Simulation summary

Within TASK, V_O + N near the interface of a-HfO2 on a-In2O3 (0.0 Å into the a-HfO2 from interface 1) (remark: one site in one model; the defect moves or rebonds away from this site; includes a wider rearrangement of the stack; its depth differs with its charge; the same calculation in HSE06 missed its lab check) is found to have a trap energy ET − EV for the +5/+4 transition, with respect to the a-In2O3 valence band of 0.71 eV.